NaLaCoWO6 [P2_1] by r2SCAN+U -> per-atom electron population of the occupied W(5d) states 3.0, W 5d-band center vs. VBM (occupied states) -4.91 eV, per-atom electron population of the occupied O(2p) states 4.9, O 2p-band center vs. VBM (occupied states) -2.97 eV
Ba2AmMoO6 [C2/m] by r2SCAN+U -> per-atom electron population of the occupied Mo(4d) states 3.5, centroid of the occupied Mo 4d PDOS (E_F = 0) -5.03 eV, per-atom electron population of the occupied O(2p) states 4.9, centroid of the occupied O 2p PDOS (E_F = 0) -4.02 eV
Sc3MgAg4 [P4/mmm] by DFT (r2SCAN) -> per-atom electron population of the occupied Sc(3d) states 1.9, centroid of the occupied Sc 3d PDOS (E_F = 0) -1.77 eV, per-atom electron population of the occupied Ag(4d) states 9.8, centroid of the occupied Ag 4d PDOS (E_F = 0) -5.33 eV
LiTi2I6 [P-1] by r2SCAN+U+rVV10 -> per-atom electron population of the occupied Ti(3d) states 2.6, Ti 3d-band center vs. VBM (occupied states) -1.78 eV, per-atom electron population of the occupied I(5p) states 5.4, I 5p-band center vs. VBM (occupied states) -2.80 eV
Cs3AuIBr [P2_1/m] by r2SCAN+rVV10 -> per-atom electron population of the occupied Cs(5p) states 6.0, Cs 5p-band center vs. VBM (occupied states) -10.06 eV, per-atom electron population of the occupied Au(5d) states 9.9, Au 5d-band center vs. VBM (occupied states) -3.17 eV, per-atom electron population of the occupied I(5p) states 5.7, I 5p-band center vs. VBM (occupied states) -3.58 eV
Hf6VAs2 [P-62m] by DFT (r2SCAN) -> per-atom electron population of the occupied Hf(5d) states 3.1, centroid of the occupied Hf 5d PDOS (E_F = 0) -2.11 eV, per-atom electron population of the occupied V(3d) states 4.0, centroid of the occupied V 3d PDOS (E_F = 0) -1.62 eV, per-atom electron population of the occupied As(4s) states 1.5, centroid of the occupied As 4s PDOS (E_F = 0) -12.15 eV
CsAl(SeO4)2 [P-3] by DFT (r2SCAN) -> per-atom electron population of the occupied Cs(5p) states 6.0, Cs 5p-band center vs. VBM (occupied states) -5.12 eV, per-atom electron population of the occupied Al(3p) states 0.7, Al 3p-band center vs. VBM (occupied states) -5.51 eV, per-atom electron population of the occupied Se(4p) states 1.4, Se 4p-band center vs. VBM (occupied states) -5.39 eV
Ca2CoIr3 [R-3m] by DFT (r2SCAN) -> per-atom electron population of the occupied Co(3d) states 7.7, centroid of the occupied Co 3d PDOS (E_F = 0) -2.23 eV, per-atom electron population of the occupied Ir(5d) states 8.2, centroid of the occupied Ir 5d PDOS (E_F = 0) -2.68 eV
Rb2(OH)Br [P21/m] by r2SCAN+rVV10 -> per-atom electron population of the occupied Br(4p) states 5.8, Br 4p-band center vs. VBM (occupied states) -1.27 eV
LaAg3Ga [Cm] by DFT (r2SCAN) -> per-atom electron population of the occupied Ga(4s) states 1.3, centroid of the occupied Ga 4s PDOS (E_F = 0) -6.51 eV, per-atom electron population of the occupied Ga(4p) states 2.6, centroid of the occupied Ga 4p PDOS (E_F = 0) -2.32 eV
CsK2VF6 [P2_1/c] by r2SCAN+U -> per-atom electron population of the occupied Cs(5p) states 5.9, Cs 5p-band center vs. VBM (occupied states) -8.21 eV, per-atom electron population of the occupied K(3p) states 6.0, K 3p-band center vs. VBM (occupied states) -13.04 eV, per-atom electron population of the occupied V(3d) states 2.9, V 3d-band center vs. VBM (occupied states) -2.31 eV
SrSn2Bi [P4/mmm] by r2SCAN+rVV10 -> per-atom electron population of the occupied Bi(6p) states 3.5, centroid of the occupied Bi 6p PDOS (E_F = 0) -2.58 eV
Ba2Ag2Au4Al [I4/mmm] by DFT (r2SCAN) -> per-atom electron population of the occupied Ba(5p) states 6.0, centroid of the occupied Ba 5p PDOS (E_F = 0) -13.92 eV, per-atom electron population of the occupied Ag(4d) states 9.9, centroid of the occupied Ag 4d PDOS (E_F = 0) -4.86 eV, per-atom electron population of the occupied Au(5d) states 9.8, centroid of the occupied Au 5d PDOS (E_F = 0) -4.64 eV
La5In3Br [P6_3/mcm] by DFT (r2SCAN) -> per-atom electron population of the occupied La(5d) states 2.0, centroid of the occupied La 5d PDOS (E_F = 0) -1.50 eV, per-atom electron population of the occupied La(4f) states 0.1, centroid of the occupied La 4f PDOS (E_F = 0) -0.91 eV, per-atom electron population of the occupied In(5s) states 1.2, centroid of the occupied In 5s PDOS (E_F = 0) -5.04 eV
EuPt2InSi [P4/nmm] by DFT (r2SCAN) -> per-atom electron population of the occupied Eu(5d) states 1.7, centroid of the occupied Eu 5d PDOS (E_F = 0) -3.45 eV, per-atom electron population of the occupied Eu(4f) states 6.8, centroid of the occupied Eu 4f PDOS (E_F = 0) -0.35 eV, per-atom electron population of the occupied Pt(5d) states 9.0, centroid of the occupied Pt 5d PDOS (E_F = 0) -3.79 eV
Ta12Cr [R-3m] by DFT (r2SCAN) -> per-atom electron population of the occupied Ta(5d) states 4.0, centroid of the occupied Ta 5d PDOS (E_F = 0) -1.84 eV, per-atom electron population of the occupied Cr(3d) states 5.2, centroid of the occupied Cr 3d PDOS (E_F = 0) -1.50 eV
BaAl2P2 [P2_1/m] by DFT (r2SCAN) -> per-atom electron population of the occupied Ba(5p) states 6.0, Ba 5p-band center vs. VBM (occupied states) -13.88 eV, per-atom electron population of the occupied Al(3p) states 1.9, per-atom electron population of the occupied P(3p) states 4.3, P 3p-band center vs. VBM (occupied states) -2.99 eV
Sc3Pd4Zn [R-3m] by DFT (r2SCAN) -> per-atom electron population of the occupied Sc(3d) states 1.8, centroid of the occupied Sc 3d PDOS (E_F = 0) -2.56 eV, per-atom electron population of the occupied Pd(4d) states 9.3, centroid of the occupied Pd 4d PDOS (E_F = 0) -3.62 eV, per-atom electron population of the occupied Zn(3d) states 10, centroid of the occupied Zn 3d PDOS (E_F = 0) -7.28 eV
Ba3AgIn3 [C2/m] by DFT (r2SCAN) -> per-atom electron population of the occupied Ba(5p) states 6.0, centroid of the occupied Ba 5p PDOS (E_F = 0) -14.08 eV, per-atom electron population of the occupied Ag(4d) states 9.8, centroid of the occupied Ag 4d PDOS (E_F = 0) -4.62 eV, per-atom electron population of the occupied In(5s) states 1.5, centroid of the occupied In 5s PDOS (E_F = 0) -5.19 eV
CsMnPO3F3 [P2_1] by r2SCAN+U -> per-atom electron population of the occupied Cs(5p) states 6.0, Cs 5p-band center vs. VBM (occupied states) -6.20 eV, per-atom electron population of the occupied Mn(3d) states 4.8, Mn 3d-band center vs. VBM (occupied states) -3.33 eV, per-atom electron population of the occupied P(3p) states 1.0, P 3p-band center vs. VBM (occupied states) -5.72 eV
TiWMnFe [F-43m] by DFT (r2SCAN) -> per-atom electron population of the occupied Ti(3d) states 2.9, centroid of the occupied Ti 3d PDOS (E_F = 0) -2.41 eV, per-atom electron population of the occupied W(5d) states 5.0, centroid of the occupied W 5d PDOS (E_F = 0) -3.11 eV, per-atom electron population of the occupied Mn(3d) states 6.0, centroid of the occupied Mn 3d PDOS (E_F = 0) -2.03 eV
PdTeSe3 [P-1] by r2SCAN+rVV10 -> per-atom electron population of the occupied Pd(4d) states 8.9, Pd 4d-band center vs. VBM (occupied states) -3.56 eV, per-atom electron population of the occupied Te(5s) states 1.9, Te 5s-band center vs. VBM (occupied states) -10.99 eV, per-atom electron population of the occupied Te(5p) states 3.8, Te 5p-band center vs. VBM (occupied states) -2.75 eV
Au4InGaBi2 [P2/m] by DFT (r2SCAN) -> per-atom electron population of the occupied Ga(4s) states 1.5, centroid of the occupied Ga 4s PDOS (E_F = 0) -6.15 eV, per-atom electron population of the occupied Ga(4p) states 2.1, centroid of the occupied Ga 4p PDOS (E_F = 0) -3.78 eV, per-atom electron population of the occupied Bi(6s) states 1.9, centroid of the occupied Bi 6s PDOS (E_F = 0) -10.93 eV
C16H10Cl2N2O4 [P2_1/c] by r2SCAN+rVV10 -> per-atom electron population of the occupied N(2p) states 3.0, N 2p-band center vs. VBM (occupied states) -7.10 eV, per-atom electron population of the occupied Cl(3p) states 5.1, Cl 3p-band center vs. VBM (occupied states) -3.76 eV
Ti7In3 [C2/m] by DFT (r2SCAN) -> per-atom electron population of the occupied Ti(3d) states 2.9, centroid of the occupied Ti 3d PDOS (E_F = 0) -1.25 eV, per-atom electron population of the occupied In(5s) states 1.2, centroid of the occupied In 5s PDOS (E_F = 0) -6.35 eV, per-atom electron population of the occupied In(5p) states 2.6, centroid of the occupied In 5p PDOS (E_F = 0) -2.69 eV
SrRuIrGe2 [I-4m2] by DFT (r2SCAN) -> per-atom electron population of the occupied Ge(4p) states 2.9, centroid of the occupied Ge 4p PDOS (E_F = 0) -3.51 eV
Pd5Cu2Au4 [C2/m] by DFT (r2SCAN) -> per-atom electron population of the occupied Pd(4d) states 9.4, centroid of the occupied Pd 4d PDOS (E_F = 0) -2.24 eV, per-atom electron population of the occupied Cu(3d) states 9.8, centroid of the occupied Cu 3d PDOS (E_F = 0) -1.99 eV, per-atom electron population of the occupied Au(5d) states 9.7, centroid of the occupied Au 5d PDOS (E_F = 0) -4.19 eV
K4Bi2O5 [P-1] by DFT (r2SCAN) -> per-atom electron population of the occupied O(2p) states 5.1, O 2p-band center vs. VBM (occupied states) -1.38 eV
La2Pd5Sb3 [Cmc21] by DFT (r2SCAN) -> per-atom electron population of the occupied La(5d) states 2.1, centroid of the occupied La 5d PDOS (E_F = 0) -2.65 eV, per-atom electron population of the occupied La(4f) states 0.2, centroid of the occupied La 4f PDOS (E_F = 0) -1.89 eV, per-atom electron population of the occupied Pd(4d) states 9.4, centroid of the occupied Pd 4d PDOS (E_F = 0) -3.08 eV
Li3IrO4 [C2/m] by DFT (r2SCAN) -> per-atom electron population of the occupied Ir(5d) states 6.4, Ir 5d-band center vs. VBM (occupied states) -4.05 eV, per-atom electron population of the occupied O(2p) states 5.0, O 2p-band center vs. VBM (occupied states) -3.41 eV
Co5Sn7 [I4mm] by DFT (r2SCAN) -> per-atom electron population of the occupied Co(3d) states 8.0, centroid of the occupied Co 3d PDOS (E_F = 0) -1.69 eV, per-atom electron population of the occupied Sn(5s) states 1.4, centroid of the occupied Sn 5s PDOS (E_F = 0) -7.65 eV, per-atom electron population of the occupied Sn(5p) states 2.7, centroid of the occupied Sn 5p PDOS (E_F = 0) -3.80 eV
TiPdPt6 [P4/mmm] by DFT (r2SCAN) -> per-atom electron population of the occupied Ti(3d) states 2.7, centroid of the occupied Ti 3d PDOS (E_F = 0) -2.97 eV, per-atom electron population of the occupied Pd(4d) states 9.3, centroid of the occupied Pd 4d PDOS (E_F = 0) -2.64 eV, per-atom electron population of the occupied Pt(5d) states 8.9, centroid of the occupied Pt 5d PDOS (E_F = 0) -3.56 eV